{"formula": "Mg3Nb2O8", "sg": "Cmce", "case": "O vacancy, site 8f at 0 0.24 0.23, in the growth that favours it most", "xc": "r²SCAN with HSE06 band edges", "remark": "further charges may be stable", "formation energy with Fermi level at valence band top (charge +2) [eV]": -6.01, "formation energy with Fermi level at valence band top (charge +1) [eV]": -1.79, "formation energy with Fermi level at valence band top (charge 0) [eV]": 2.63, "formation energy with Fermi level at valence band top (charge -1) [eV]": 8.09}
{"formula": "O9Pb3Ti2Zr", "sg": "#8", "case": "vacant Zr site (Vac_Zr), in the growth environment that most promotes this defect", "xc": "r²SCAN with HSE06 band edges", "remark": "further charges may be stable", "formation energy with Fermi level at valence band top (charge +1) [eV]": 4.12, "formation energy with Fermi level at valence band top (charge 0) [eV]": 4.31, "formation energy with Fermi level at valence band top (charge -1) [eV]": 5.01, "formation energy with Fermi level at valence band top (charge -2) [eV]": 5.98, "formation energy with Fermi level at valence band top (charge -4) [eV]": 6.71}
{"formula": "orthorhombic BiSbSe3", "sg": "Pnma", "case": "Se vacancy, site 4c at 0.21 0.25 0.3, in the growth that favours it most", "xc": "r²SCAN+rVV10 with HSE06 band edges", "remark": "further charges may be stable", "formation energy with Fermi level at valence band top (charge +2) [eV]": -0.89, "formation energy with Fermi level at valence band top (charge 0) [eV]": 1.19}
{"formula": "2H-tungsten telluride", "case": "W interstitial (W_i), in the growth environment that most promotes this defect", "xc": "r²SCAN+rVV10 with HSE06 band edges", "formation energy with Fermi level at valence band top (charge +2) [eV]": 2.42, "formation energy with Fermi level at valence band top (charge +1) [eV]": 2.36}